First-principles data

| formula | space group | system | theory | remark | formation enthalpy [eV] |
|---|---|---|---|---|---|
| monoclinic Lu2O3 | C2/m | neutral Lu interstitial, 30-atom cell, Lu-rich | rev-vdW-DF2 | doubtful: it includes the strain energy of another functional's geometry | 5.94 |
| Ba2Pt4Ga3Sn | P-4m2 | neutral He interstitial, 30-atom cell, from the pure elements | PBEsol | - | 1.38 |